{"formula": "missing O atom near the interface of an Al2O3 film on Si(001)", "case": "lower Si(001) face, interface 2 with a-Al2O3, site 3.8 Å into the Al2O3, bonded to 3 Al", "xc": "TASK", "remark": "one site in one model; includes a wider rearrangement of the stack; not converged with the cell's size; an unsure charge correction; a lower structure may be missing; the same calculation in HSE06 missed its lab check", "(+2/0) charge transition level above the Si VBM [eV]": 0.45}